DFT results

compound  case  method  remark  Cl 2p3/2 binding energy shift relative to Cl bonded to Hf in gas-phase HfCl4 [eV]
(-111)-oriented monoclinic HfO2 with a hydroxylated surface holding 2.3 terminal OH, 2.3 bridged OH and 2.3 H2O per square nanometre  Cl atom (bonded to Hf; accepting 2 H bonds from O) of intact adsorbed HfCl4, at a coverage of 0.76/nm²  HSE06 ΔSCF on r2SCAN+rVV10 geometries  not checked against measurements; a bond of the surface opens  -2.55